DFT results

formula	symmetry	system	method	formation energy [eV]
hexagonal ordered W0.5Mo0.5Ru3	P-6m2, #187	neutral ruthenium monovacancy (site 1 of 2), 24-atom cell, chemical potentials of the pure elements	DFT-PBE	2.8
CrB-type nickel monoboride	-	neutral interstitial hydrogen atom, 24-atom simulation cell, B-rich chemical potentials	DFT-PBE	1.5
HfTa2NbC4	C2/m	neutral Nb-on-Ta antisite, 32-atom cell, from the pure elements	DFT-r2SCAN	0.1
monoclinic ordered SrHf0.5Zr0.5O3	C2/m, #12	neutral oxygen self-interstitial, 30-atom cell, chemical potentials of the pure elements	DFT-PBEsol	0.7